Q: What does HSE06 give for a KCuS(001) slab (Pnma, orthorhombic) (slab thickness = 9.3 Å)?
A: The mean nearest-neighbour (NN) spacing is 2.441 Å, the vertical distance between the film's topmost and bottommost nuclei is 8.325 Å and the minimum distance between any two atoms is 2.125 Å.

Task: estimate the PBEsol result for a film with its surfaces parallel to the (10-10) planes of AuGa (about 10 Å thick, with silicon in place of the outermost gallium).
Answer: mean nearest-neighbour (NN) spacing 2.574 Å, thickness t measured between outermost atomic centres 8.203 Å and nearest-neighbor distance between a substituted site and the rest of the film 2.528 Å

Q: What does PBEsol give for a Ce2Pd2Cd(100) slab (P4/mbm, tetragonal) (slab thickness = 3.8 Å)?
A: The mean nearest-neighbour (NN) spacing is 2.713 Å, the vertical distance between the film's topmost and bottommost nuclei is 2.693 Å and the minimum distance between any two atoms is 2.684 Å.

Task: estimate the r²SCAN result for the (11-20) surface of In5N3P2 (R3m) (7.5 Å film).
Answer: mean nearest-neighbour (NN) spacing 2.231 Å, vertical distance between the film's topmost and bottommost nuclei 7.038 Å and minimum distance between any two atoms 2.072 Å

Q: What does r²SCAN give for a UReB4(010) slab (Cmmm, orthorhombic) (slab thickness = 4.6 Å)?
A: The mean nearest-neighbour (NN) spacing is 1.999 Å, the vertical distance between the film's topmost and bottommost nuclei is 3.472 Å and the minimum distance between any two atoms is 1.719 Å.

Q: What does PBEsol give for the (101) surface of Ti3CoPd2 (P4/mmm) (10.8 Å film)?
A: The mean nearest-neighbour (NN) spacing is 2.551 Å, the vertical distance between the film's topmost and bottommost nuclei is 10.00 Å and the minimum distance between any two atoms is 2.288 Å.

Task: estimate the HSE06 result for a Tl2SeBr6(101) slab (I4/m, tetragonal) (slab thickness = 17.7 Å).
Answer: mean nearest-neighbour (NN) spacing 2.752 Å, vertical distance between the film's topmost and bottommost nuclei 15.40 Å and minimum distance between any two atoms 2.500 Å

Q: What does r²SCAN give for a mitrofanovite Pt3Te4(11-20) slab (slab thickness = 10.0 Å)?
A: The mean nearest-neighbour (NN) spacing is 2.599 Å, the vertical distance between the film's topmost and bottommost nuclei is 8.630 Å and the minimum distance between any two atoms is 2.527 Å.

Q: What does r²SCAN give for a La2Ti2O7(110) slab (C2/m, monoclinic) (slab thickness = 17.3 Å)?
A: The mean nearest-neighbour (NN) spacing is 1.915 Å, the vertical distance between the film's topmost and bottommost nuclei is 16.32 Å and the minimum distance between any two atoms is 1.787 Å.

Task: estimate the HSE06 result for a NaLi2LaP2(11-20) slab (P-3m1, trigonal) (slab thickness = 10.7 Å).
Answer: mean nearest-neighbour (NN) spacing 2.620 Å, vertical distance between the film's topmost and bottommost nuclei 8.983 Å and minimum distance between any two atoms 2.449 Å

Task: estimate the r²SCAN result for an Y2Au2Pb(100) slab (P42/mnm, tetragonal) (slab thickness = 11.9 Å).
Answer: mean nearest-neighbour (NN) spacing 2.956 Å, vertical distance between the film's topmost and bottommost nuclei 10.33 Å and minimum distance between any two atoms 2.850 Å

Task: estimate the HSE06 result for a CsZnAs(11-20) slab (P-6m2, hexagonal) (slab thickness = 10.6 Å).
Answer: mean nearest-neighbour (NN) spacing 2.774 Å, vertical distance between the film's topmost and bottommost nuclei 9.784 Å and minimum distance between any two atoms 2.305 Å

Task: estimate the r²SCAN result for a Ti3Ge(110) slab (Cmcm, orthorhombic) (slab thickness = 10.0 Å).
Answer: mean nearest-neighbour (NN) spacing 2.629 Å, vertical distance between the film's topmost and bottommost nuclei 8.315 Å and minimum distance between any two atoms 2.500 Å

Q: What does r²SCAN give for a PtS2(001) slab (Fd-3m, cubic) (slab thickness = 7.5 Å)?
A: The mean nearest-neighbour (NN) spacing is 2.332 Å, the vertical distance between the film's topmost and bottommost nuclei is 4.868 Å and the minimum distance between any two atoms is 2.290 Å.

Q: What does r²SCAN give for a PtNi2Si4(11-20) slab (R-3m, rhombohedral) (slab thickness = 7.3 Å)?
A: The mean nearest-neighbour (NN) spacing is 2.297 Å, the vertical distance between the film's topmost and bottommost nuclei is 5.620 Å and the minimum distance between any two atoms is 2.212 Å.

Q: What does r²SCAN give for a Ti3FeIr2(101) slab (P4/mmm, tetragonal) (slab thickness = 8.4 Å)?
A: The mean nearest-neighbour (NN) spacing is 2.498 Å, the vertical distance between the film's topmost and bottommost nuclei is 7.373 Å and the minimum distance between any two atoms is 2.337 Å.

Task: estimate the r²SCAN result for a Mg5TiIr6(001) slab (Immm, orthorhombic) (slab thickness = 13.0 Å).
Answer: mean nearest-neighbour (NN) spacing 2.619 Å, vertical distance between the film's topmost and bottommost nuclei 11.40 Å and minimum distance between any two atoms 2.512 Å

Q: What does r²SCAN give for the (001) surface of Pt8PdAl2 (C2/m) (11.9 Å film)?
A: The mean nearest-neighbour (NN) spacing is 2.605 Å, the vertical distance between the film's topmost and bottommost nuclei is 11.17 Å and the minimum distance between any two atoms is 2.504 Å.

Q: What does r2SCAN+D3(BJ) give for a freestanding sheet of HfSbS4 (C2/m, monoclinic) (thickness 1 layer)?
A: The mean nearest-neighbour (NN) spacing is 2.562 Å, the thickness t measured between outermost atomic centres is 2.933 Å, the a-axis lattice constant is 3.651 Å and the lattice parameter b is 6.493 Å.

Q: What does PBEsol give for a TiCo5Al4(101) slab (P4/mmm, tetragonal) (slab thickness = 8.4 Å)?
A: The mean nearest-neighbour (NN) spacing is 2.393 Å, the vertical distance between the film's topmost and bottommost nuclei is 7.648 Å and the minimum distance between any two atoms is 2.290 Å.

Q: What does r²SCAN give for an ordered Sc0.25In0.25Al0.5N(11-20) slab (P3m1, trigonal) (slab thickness = 8.3 Å)?
A: The mean nearest-neighbour (NN) spacing is 1.907 Å, the vertical distance between the film's topmost and bottommost nuclei is 7.031 Å and the minimum distance between any two atoms is 1.791 Å.

Q: What does r²SCAN give for an Ir2PdGa3(110) slab (P4/mmm, tetragonal) (slab thickness = 8.2 Å)?
A: The mean nearest-neighbour (NN) spacing is 2.569 Å, the vertical distance between the film's topmost and bottommost nuclei is 6.850 Å and the minimum distance between any two atoms is 2.499 Å.

Task: estimate the r²SCAN result for a TiAg2Al(110) slab (P4/mmm, tetragonal) (slab thickness = 6.3 Å).
Answer: mean nearest-neighbour (NN) spacing 2.726 Å, vertical distance between the film's topmost and bottommost nuclei 4.456 Å and minimum distance between any two atoms 2.673 Å

Task: estimate the PBEsol result for a MnNi3(100) slab (I4/mmm, tetragonal) (slab thickness = 3.5 Å) (remark: not the ground state).
Answer: mean nearest-neighbour (NN) spacing 2.375 Å, vertical distance between the film's topmost and bottommost nuclei 2.346 Å and minimum distance between any two atoms 2.348 Å

Task: estimate the PBEsol result for a film with its surfaces parallel to the (010) planes of Tl4InI5 (about 10 Å thick, with gold in place of the outermost indium).
Answer: mean nearest-neighbour (NN) spacing 3.273 Å, thickness t measured between outermost atomic centres 6.780 Å and nearest-neighbor distance between a substituted site and the rest of the film 2.842 Å

Q: What does r²SCAN give for an Au2AgZn(110) slab (P4/mmm, tetragonal) (slab thickness = 4.2 Å)?
A: The mean nearest-neighbour (NN) spacing is 2.687 Å, the vertical distance between the film's topmost and bottommost nuclei is 2.630 Å and the minimum distance between any two atoms is 2.637 Å.

Task: estimate the HSE06+D3 result for a freestanding sheet of Al2Te5 (C2/m, monoclinic) (3 ML).
Answer: mean nearest-neighbour (NN) spacing 2.653 Å, thickness t measured between outermost atomic centres 17.97 Å and average layer spacing d_avg 6.962 Å

Task: estimate the PBEsol result for the (100) surface of NaIBr3 (P-1) (11.1 Å film).
Answer: mean nearest-neighbour (NN) spacing 2.701 Å, vertical distance between the film's topmost and bottommost nuclei 11.75 Å and minimum distance between any two atoms 2.569 Å

Task: estimate the r²SCAN result for a Ni3Te2Se4(110) slab (C2/m, monoclinic) (slab thickness = 14.4 Å).
Answer: mean nearest-neighbour (NN) spacing 2.388 Å, vertical distance between the film's topmost and bottommost nuclei 13.82 Å and minimum distance between any two atoms 2.246 Å

Task: estimate the r²SCAN result for a CoPt2Ni4(11-20) slab (R3m, rhombohedral) (slab thickness = 3.9 Å).
Answer: mean nearest-neighbour (NN) spacing 2.410 Å, vertical distance between the film's topmost and bottommost nuclei 2.766 Å and minimum distance between any two atoms 2.220 Å

Task: estimate the PBEsol result for a Ti2Fe3Pt4(001) slab (C2/m, monoclinic) (slab thickness = 15.3 Å).
Answer: mean nearest-neighbour (NN) spacing 2.618 Å, vertical distance between the film's topmost and bottommost nuclei 14.18 Å and minimum distance between any two atoms 2.538 Å

Q: What does PBEsol give for a (100) film of Au4Ag5In (about 7 Å thick (on the ordered crystal's own axes), with Pt for the outermost Ag)?
A: The mean nearest-neighbour (NN) spacing is 2.728 Å, the thickness t measured between outermost atomic centres is 5.561 Å and the nearest-neighbor distance between a substituted site and the rest of the film is 2.662 Å.